DFT results

* CuInS2 [R3m], neutral Cu-on-In antisite, 28-atom cell: r2SCAN mean outward shift of the defect site's first shell of neighbours -0.167 Å, largest shift of a host atom 0.190 Å
* Mo3VS5Se3 [Pm], neutral Mo vacancy (site 1 of 3), 24-atom cell: r2SCAN+D3(BJ) mean outward shift of the defect site's first shell of neighbours 0.047 Å, largest shift of a host atom 0.429 Å
* Y3Pt2Zn9 [C2/m], neutral Zn vacancy (9-fold site), 28-atom cell: r2SCAN mean outward shift of the defect site's first shell of neighbours -0.077 Å, largest shift of a host atom 0.396 Å
* triclinic AuCu5Sn5Bi [P1, triclinic], neutral Cu-on-Sn antisite (Cu_Sn) (site 2 of 5), cell size N_atoms = 24: r2SCAN mean outward shift of the defect site's first shell of neighbours -0.079 Å, largest shift of a host atom 0.221 Å
* trigonal PdNi3In6 [P3m1, trigonal], neutral vacancy on the In sublattice (V_In) (site 4 of 6), cell size N_atoms = 30: r2SCAN mean outward shift of the defect site's first shell of neighbours -0.094 Å, largest shift of a host atom 0.314 Å
* monoclinic WMoS3Te [Pm, monoclinic], neutral Te-on-Mo antisite (Te_Mo) (next to 5 S and 1 Te), cell size N_atoms = 24: r2SCAN+D3(BJ) mean outward shift of the defect site's first shell of neighbours 0.178 Å, largest shift of a host atom 0.227 Å
* monoclinic Sn3GeSi6 [Cm, monoclinic], neutral vacancy on the Si sublattice (V_Si) (site 6 of 6), cell size N_atoms = 30: r2SCAN mean outward shift of the defect site's first shell of neighbours -0.337 Å, largest shift of a host atom 0.452 Å
* monoclinic La3Ag5Zn6 [C2/m, monoclinic], neutral vacancy on the Zn sublattice (V_Zn) (6-fold site), cell size N_atoms = 28: r2SCAN mean outward shift of the defect site's first shell of neighbours 0.036 Å, largest shift of a host atom 0.343 Å
* monoclinic LaScGe2O7 [C2, monoclinic], neutral vacancy on the O sublattice (V_O) (site 2 of 4), cell size N_atoms = 33: HSE06 (remark: doubtful: the result may have an error that comes from the set-up or the analysis) mean outward shift of the defect site's first shell of neighbours -0.188 Å
* tetragonal Ga3Al2N2P3 [I-4m2, tetragonal], neutral Ga-on-Al antisite (Ga_Al), cell size N_atoms = 50: HSE06 mean outward shift of the defect site's first shell of neighbours 0.057 Å, largest shift of a host atom 0.057 Å
* tetragonal Cs2Lu2Bi2S [I4/mmm, tetragonal], neutral vacancy on the Cs sublattice (V_Cs), cell size N_atoms = 35: r2SCAN mean outward shift of the defect site's first shell of neighbours -0.030 Å, largest shift of a host atom 0.120 Å
* cubic Ti4C3N [Pm-3m, cubic], neutral C-on-N antisite (C_N), cell size N_atoms = 32: r2SCAN mean outward shift of the defect site's first shell of neighbours -0.003 Å, largest shift of a host atom 0.006 Å
* NbCo4Pt [F-43m], neutral Pt-on-Co antisite, 24-atom cell: r2SCAN mean outward shift of the defect site's first shell of neighbours 0.079 Å, largest shift of a host atom 0.090 Å
* tetragonal CdZnSn2As4 [I-4, tetragonal], neutral Sn-on-As antisite (Sn_As), cell size N_atoms = 40: r2SCAN mean outward shift of the defect site's first shell of neighbours 0.127 Å, largest shift of a host atom 0.238 Å
* tetragonal Ir3Rh [P4/mmm, tetragonal], neutral vacancy on the Ir sublattice (V_Ir) (next to 12 Ir), cell size N_atoms = 32: r2SCAN mean outward shift of the defect site's first shell of neighbours -0.036 Å, largest shift of a host atom 0.050 Å
* trigonal GdH3 [P-3c1, trigonal], neutral vacancy on the Gd sublattice (V_Gd), cell size N_atoms = 24: PBEsol mean outward shift of the defect site's first shell of neighbours 0.311 Å, largest shift of a host atom 1.873 Å